## step in which adsorbed cyclo[CH(SiI)CHCHCHCH] gives up I to the Si/Ti-terminated TiSi2(131) surface of the C54 phase (axes a < b < c), leaving cyclo[CH(Si)CHCHCHCH]*
RPBE//rev-vdW-DF2 results
remark: not checked against measurements
reaction energy E_rxn, non-interacting separate adsorbates: -1.18 eV

## surface reaction Ir(cyclo[CH2CH2CHCHCH2CHCHCH])_ads → Ir_ads + cyclo[CH2CH2CHCHCH2CHCHCH]_ads on Ir(100)
optB88-vdW//rev-vdW-DF2 results
remark: this method puts whole depositions too far uphill
reaction energy E_rxn, non-interacting separate adsorbates: -0.14 eV

## the reaction Al(Me-amd)I* → AlI* + Me-amd* on Al/Cu-terminated θ-CuAl2(101), Me-amd: N,N'-dimethylacetamidinate
optB88-vdW//rev-vdW-DF2 results
remark: this method puts whole depositions too far uphill
reaction energy E_rxn, non-interacting separate adsorbates: 0.34 eV

## amorphous InGaZnO4 with 6.9 OH per nm², reaction O-SnCl3* + H2O → O-SnCl2(OH)* + HCl (co-reactant's ligand exchange; following O-H* + SnCl4 → O-SnCl3* + HCl; the grafted Sn is bonded to one O and one OH of the surface), 1.16 nm² cell
HSE06-D3(BJ)//r²SCAN+rVV10 results
remark: not checked against measurements; one patch of a glass that a learned potential made
ΔE from infinitely separated reactants to infinitely separated products: 0.38 eV

## Ta(110) with 0.8 F/nm² on the terrace, etch step *TaOF + *F → TaOF2(g) (the Ta is an adatom, and takes F from the terrace), in-plane supercell area: 1.23 nm2
rev-vdW-DF2//r²SCAN+rVV10 results
remark: not checked against measurements; its electronic state is in doubt; the open-shell product is less sure
reaction energy to the separated products: 4.51 eV

## reaction CH3OH* → CH3* + OH* on Ru(0001) precovered with 1.3 hfac per nm², 1.59 nm² cell, hfac: hexafluoroacetylacetonate
rev-vdW-DF2 results
remark: not checked against measurements
reaction energy E_rxn, non-interacting separate adsorbates: -0.72 eV

## elementary step CH3NCH2* + * → CH2NCH2* + H* on Ni2Al3(10-11) with Al termination
RPBE//rev-vdW-DF2 results
remark: not checked against measurements
reaction energy E_rxn, non-interacting separate adsorbates: 0.28 eV

## amorphous organosilicate dielectric (SiCOH) averaging 0.33 methyl groups per silicon atom (simulated as Si30C10O55H30), reaction Si-CH3 + HBr → Si-Br + CH4 of one molecule with one Si-CH3 bond, min. found across such bonds
rev-vdW-DF2 on r²SCAN+rVV10 geometries results
remark: the same calculation in r2SCAN+rVV10 missed its lab check on reaction energies; the glass is a bond-switching model
energy of reaction (referenced to the free gas and pristine glass, with the byproduct desorbed to the gas phase, negative when favorable): -0.94 eV

## reaction Hf(N(CH3)2)3(NH2)(Cp)* + H* → Hf(N(CH3)2)2(NH2)(Cp)* + HN(CH3)2* on Hf/N-terminated HfN(100)
r²SCAN+rVV10//rev-vdW-DF2 results
remark: this method puts whole depositions too far uphill
reaction energy E_rxn, non-interacting separate adsorbates: 0.09 eV

## reaction AlH(N(CH3)2)* → AlH* + N(CH3)2* on Al/Cu-terminated η2-CuAl(001) (axes b < c < a)
RPBE//rev-vdW-DF2 results
remark: this method puts whole depositions too far uphill
reaction energy E_rxn, non-interacting separate adsorbates: 0.29 eV

## CH3CH2OH* → CH3CH2O* + H* on Mo(110) already carrying 10.7 × 10¹⁴ O adatoms/cm², periodic surface cell of 1.12 square nanometres
optB88-vdW//rev-vdW-DF2 results
remark: not checked against measurements; the layer rearranges into a lower form than its reference; the layer has a lower arrangement that the search missed
reaction energy E_rxn, non-interacting separate adsorbates: -1.16 eV

## a-GeSe, reaction Ge-Ge + HCl → Ge-Cl + H-Ge of one molecule with one Ge-Ge bond, one 2.59 Å Ge–Ge bond chosen for a low-energy product, attacked Ge bonded to 2 Se and 1 Ge, leaving Ge bonded to 3 Se and 1 Ge at 107°, 116° and 122° to the bond
r²SCAN+rVV10 results
remark: this method missed its lab check on reaction energies; a learned potential made the glass; the molecule splits at another bond first
ΔEr with respect to the isolated gas molecule and the empty glass host (exothermic if < 0): -0.42 eV

## decomposition of adsorbed Si3H8 to adsorbed SiH3SiHSiH3 and adsorbed H on silicon-terminated HfSi(210) (indexed with b < c < a)
RPBE//rev-vdW-DF2 results
remark: not checked against measurements; an adsorbate has partly split
reaction energy E_rxn, non-interacting separate adsorbates: -0.09 eV

## SiH3CH3* dissociation to CH3* and SiH3* on Si-precovered, Si-terminated NbSi2(10-12) (13.7 added atoms/nm²), periodic surface cell of 1.53 square nanometres
RPBE//rev-vdW-DF2 results
remark: not checked against measurements; the surface itself rearranges; the layer rearranges into a higher form than its reference, and a lower one may exist; the layer has a lower arrangement that the search missed
reaction energy E_rxn, non-interacting separate adsorbates: -1.04 eV

## hydroxyl-terminated α-Al2O3(0001), 15.3 bridging OH per nm², reaction O-H* + O-TiCl3* → (O)2TiCl2* + HCl (later ligand exchange; following O-H* + TiCl4 → O-TiCl3* + HCl; the grafted Ti is bonded to one O and two OH of the surface), 1.37 nm² simulation cell
HSE06-D3(BJ)//r²SCAN+rVV10 results
remark: not checked against measurements
overall reaction energy to separated products, best site found: 1.10 eV

## the reaction CH3N(CH)CH2* → CH3N(CH)CH* + H* on Pt(111)
rev-vdW-DF2 results
remark: not checked against measurements
reaction energy E_rxn, non-interacting separate adsorbates: 0.00 eV

## elementary step HCN* + * → CH* + N* on NiAl(100) with Al termination
RPBE//rev-vdW-DF2 results
remark: not checked against measurements
reaction energy E_rxn, non-interacting separate adsorbates: -0.83 eV

## reaction CO* → C* + O* on Al-terminated γ-TiAl(110) precovered with 13.9 N per nm², periodic surface cell of 1.37 square nanometres
optB88-vdW//rev-vdW-DF2 results
remark: not checked against measurements; the surface itself rearranges; the layer rearranges into a higher form than its reference, and a lower one may exist; the layer rearranges into a lower form than its reference; an adsorbed state may be short-lived; the layer has a lower arrangement that the search missed; may include a further rebuilding of the surface
reaction energy E_rxn, non-interacting separate adsorbates: -2.31 eV

## reaction of Al(N(CH3)2)3* with ZrBr4* to Al(N(CH3)2)3Br* + ZrBr3* on the Al-terminated (110) face of D023 ZrAl3
optB88-vdW//rev-vdW-DF2 results
remark: this method puts whole depositions too far uphill
reaction energy E_rxn, non-interacting separate adsorbates: 0.78 eV

## O elimination from adsorbed CO2 to adsorbed CO on Si-terminated ZrSi2(021) (lattice axes c < a < b)
optB88-vdW//rev-vdW-DF2 results
remark: not checked against measurements
reaction energy E_rxn, non-interacting separate adsorbates: -1.20 eV

## clean cobalt (0001) surface, reaction WF6 → WF5* + F* (dissociative adsorption), 0.84 nm² simulation cell
rev-vdW-DF2//r²SCAN+rVV10 results
remark: not checked against measurements
product energy referenced to the separated reactants: -0.34 eV
product energy referenced to the separated reactants, at the energetically preferred site found: -0.52 eV

## clean Ge(001)-(2×1) apart from the reaction site, reaction CH3* → CH2* + H* (decomposition of an adsorbed fragment; the group's H moves to a surface Ge atom that is three or more bonds from its site) at the two atoms of one dimer (Ge-CH3 and Ge-H), 2.56 nm² simulation cell
rev-vdW-DF2//r²SCAN+rVV10 results
remark: not checked against measurements; other bonds change too
energy of reaction: 0.92 eV

## Si52N56H16 supercell representing Si-rich amorphous SiN:H with 13 at% H, reaction Si-N + HBr → Si-Br + H-N of one molecule with one Si-N bond, one bond picked for low ETS, r = 1.78 Å, attacked Si coordination: 3 N + 1 Si, leaving N coordination: 3 Si at 103°/113° to the bond
rev-vdW-DF2 on r²SCAN+rVV10 geometries results
remark: the same calculation in r2SCAN+rVV10 missed its lab check on reaction energies; the glass is a bond-switching model; the attacked bond doesn't fully break
ΔEr with respect to the isolated gas molecule and the empty glass host (exothermic if < 0): -0.68 eV

## bare (10-10) surface of wurtzite ZnO, etch step (*F)(*O)3ZnF → the surface without it + ZnF2(g) (ZnF2 leaving; once the site has reacted with 2 HF), lateral cell size: 1.34 nm²
RPBE//r²SCAN+rVV10 results
remark: not checked against measurements; it's only for a move to another site
ΔE to the adsorbed products, before desorption: 1.29 eV